Calculated properties

* orthorhombic V$_4$O$_9$ [Pnma]: r2SCAN+U (on a learned potential's structures, which DFT didn't relax again where its forces were small, with any size correction from that potential's own relaxations) interstitial Cu migration barrier along the lowest-energy path 0.319 eV
* rhombohedral SrBiO$_3$ [R3]: r2SCAN (on a learned potential's structures, which DFT didn't relax again where its forces were small, with any size correction from that potential's own relaxations) (remark: here with no correction for the supercell's size) interstitial Cu migration barrier along the lowest-energy path 0.962 eV